Within DFT-r2SCAN, a (1 1 1)-oriented Y<sub>6</sub>Al<sub>2</sub>CH surface [Fm-3m] is found to have an electron work function of 3.55 eV.